Calculated properties

| formula | symmetry | case | method | first optically allowed excitonic transition energy (using the HSE06 bandgap) [eV] |
|---|---|---|---|---|
| Ba8Ti3SiS16 | No. 6 | gap: HSE06 | the Bethe-Salpeter equation (on r2SCAN's bands, from HSE06's gap) | 2.57 |
| Ca3Zr2TiO9 | P3c1 | gap: HSE06 | the Bethe-Salpeter equation (on r2SCAN's bands, from HSE06's gap) | 4.41 |
| Sr3WO4F4 | P-43m | gap: HSE06 | the Bethe-Salpeter equation (on r2SCAN's bands, from HSE06's gap) | 4.11 |
| Cs2AgScCl6 | Fm-3m | gap: HSE06 | the Bethe-Salpeter equation (on r2SCAN's bands, from HSE06's gap) | 3.96 |